compound	system	theory	bond length N-H [Å]	bond length N-Si [Å]	bond length N-Zn (to the adsorbate) [Å]
β-Si3N4 (0001) with surface densities of 6.0 nm⁻² for NH2 and 6.0 nm⁻² for NH	surface N atom (bonded to 2 H and Si, and to Zn of the adsorbate; level with the adsorbate-free surface's top heavy atom) beside intact adsorbed ZnMe2, coverage 0.67 × 10¹⁴ cm⁻²	r2SCAN+rVV10	1.02	1.76	2.20